- bare TiN(100) surface, reaction Mo(cht)(CO)3 → Mo(cht)(CO)2* + CO* (and then CO leaves to the gas; Mo(cht)(CO)3 = tricarbonyl(cycloheptatriene)molybdenum) at a full inhibitor layer of bis(dimethylamino)dimethylsilane (bound by SiMe2(NMe2)2 → SiC4H12N* + C2H6N*; 1.1 per nm²), less one molecule per cell,, surface cell area 1.78 nm², p = 10 Pa: transition-state theory on rev-vdW-DF2//r2SCAN+rVV10 (remark: not checked against measurements; a spectator ligand has slipped on or left its metal; with estimated vibrations) log10 of net reaction events per site per second at 150 °C, disregarding competing reactions 4.2, log10 of net reaction events per site per second at 250 °C, disregarding competing reactions 4.1, log10 of net reaction events per site per second at 350 °C, disregarding competing reactions 4.1
- Ru(0001) (clean surface), reaction Ru(tmm)(CO)3 → C7H5O3Ru* + H* (by C-H scission; Ru(tmm)(CO)3 = tricarbonyl(trimethylenemethane)ruthenium) at a full inhibitor layer of imidazole (bound by imidazole → C3H3N2* + ½ H2; 4.4 per nm²), surface cell area 1.57 nm², p = 10 Pa: transition-state theory on r2SCAN+rVV10 (remark: not checked against measurements; assumes that the H is carried off; from a constrained structure, not a true saddle; the inhibitors move aside, over an unknown barrier; the top may be a constrained point on the way into the layer; with estimated vibrations) log10 of net reaction events per site per second at 150 °C, disregarding competing reactions -7.8, log10 of net reaction events per site per second at 250 °C, disregarding competing reactions -6.5, log10 of net reaction events per site per second at 350 °C, disregarding competing reactions -5.7
- Cu(100) (clean surface), reaction Hf(NMe2)4 → Hf(NMe2)3* + NMe2* (Hf(NMe2)4 = tetrakis(dimethylamido)hafnium) at a full inhibitor layer of aniline (bound by aniline → C6H6N* + ½ H2; 3.9 per nm²), less one molecule per cell,, surface cell area 1.01 nm², p = 10 Pa: transition-state theory on rev-vdW-DF2//r2SCAN+rVV10 (remark: not checked against measurements; the product can fall back, so it assumes a further step that takes 1 s; with estimated vibrations) log10 of net reaction events per site per second at 150 °C, disregarding competing reactions -21.7, log10 of net reaction events per site per second at 250 °C, disregarding competing reactions -21.1, log10 of net reaction events per site per second at 350 °C, disregarding competing reactions -20.6
- amorphous HfO2 with 6.7 OH per nm², reaction O-H* + InMe3 → O-InMe2* + CH4 (InMe3 = trimethylindium) at a full inhibitor layer of butanethiol (bound by BuSH + OH* → C4H9S* + H2O; 3.3 per nm²), 1.19 nm² cell, gas at 10 Pa: transition-state theory on rev-vdW-DF2//r2SCAN+rVV10 (remark: not checked against measurements; one patch of a glass that a learned potential made; with estimated vibrations) log10 of net reaction events per site per second at 150 °C, disregarding competing reactions 0.1, log10 of net reaction events per site per second at 250 °C, disregarding competing reactions -0.3, log10 of net reaction events per site per second at 350 °C, disregarding competing reactions -0.5
- W(110) (clean surface), reaction MoOCl4 → MoOCl3* + Cl* at a full inhibitor layer of butanethiol (bound by BuSH → C4H9S* + ½ H2; 6.1 per nm²), less one molecule per cell,, surface cell area 1.48 nm², p = 10 Pa: transition-state theory on r2SCAN+rVV10 (remark: not checked against measurements; from a constrained structure, not a true saddle; other bonds change too; the inhibitors move aside, over an unknown barrier; the product can fall back, so it assumes a further step that takes 1 s; the reference layer relaxed to a lower form; with estimated vibrations) log10 of net reaction events per site per second at 250 °C, disregarding competing reactions 3.0, log10 of net reaction events per site per second at 400 °C, disregarding competing reactions 2.3, log10 of net reaction events per site per second at 550 °C, disregarding competing reactions 1.9
- amorphous SiO2 surface bearing 4.1 OH groups per nm², reaction O-H* + Ru(EtCp)2 → O-Ru(EtCp)* + EtCpH (Ru(EtCp)2 = bis(ethylcyclopentadienyl)ruthenium) at a full inhibitor layer of 2,2,6,6-tetramethyl-3,5-heptanedione (enol) (bound by Hthd + OH* → C11H19O2* + H2O; 1.4 per nm²), less one molecule per cell,, surface cell area 1.45 nm², p = 10 Pa: transition-state theory on HSE06-D3(BJ)//r2SCAN+rVV10 (remark: not checked against measurements; one patch of a glass that a learned potential made; the product can fall back, so it assumes a further step that takes 1 s; the slab has a lower form; with estimated vibrations) log10 of net reaction events per site per second at 250 °C, disregarding competing reactions -12.8, log10 of net reaction events per site per second at 350 °C, disregarding competing reactions -10.3